Q: What does r2SCAN+rVV10 give for a free-standing ZrO2 slab (parent phase: tetragonal P42/nmc, orientation: (110), cation layers: 6) (Miller indices referred to a 3.6 × 3.6 × 5.2 Å cell, under -1.5% biaxial strain, clean surfaces) (remark: not checked against measurements; it may have no barrier to the lower form; only metastable)?
A: The ECoN in cation layer 1 from the surface (mean of both sides) is 4.9, the ECoN in cation layer 2 from the surface (mean of both sides) is 6.5 and the ECoN in cation layer 3 from the surface (mean of both sides) is 6.8.

Q: What does r2SCAN+rVV10 give for a free-standing (111) film of 5 cation layers cut from monoclinic (P21/c) Hf0.5Zr0.5O2 (Hf and Zr in alternate planes, with 1 × (3 O replaced by 2 N) on each face per 49 Å² cell) (remark: not checked against measurements)?
A: The effective coordination number in cation layer 1, counted from the surface with the higher vacuum level is 5.1, the effective coordination number in cation layer 2, counted from the surface with the higher vacuum level is 6.5, the effective coordination number in cation layer 3, counted from the surface with the higher vacuum level is 6.7, the effective coordination number in cation layer 4, counted from the surface with the higher vacuum level is 6.6 and the effective coordination number in cation layer 5, counted from the surface with the higher vacuum level is 5.3.